DFT results

1. ordered PtCd$_{0.5}$Zn$_{0.5}$, slab cut parallel to the (110) plane, about 8 Å thick, with indium in place of the outermost cadmium: DFT-PBEsol calculated bandgap energy 0.0 eV
2. IrCo$_3$ [P$\bar{6}$m2]: DFT-r2SCAN net magnetic moment μ 1.5 μB per atom